Calculated properties

Formula	System	Theory	Remark	Core-level O 1s binding-energy shift (relative to its element's mean in the defect-free film) [eV]
a-InGaZnO$_4$ obtained at a quenching rate of 3 K ps⁻¹	O atom (neighbours In at 2.08 Å (which has 5 O), In at 2.10 Å (4 O), In at 2.17 Å (6 O); 2.85 Å from the defect) at an O vacancy (charge 0; the missing O was bonded to 1 In, 1 Ga and 2 Zn; nearest metals Ga at 1.7 Å, Zn at 1.7 Å, In at 2.6 Å, Zn at 2.8 Å and Ga at 3.7 Å)	LAK ΔSCF on r2SCAN geometries	not checked against measurements; a learned potential made the glass	-0.51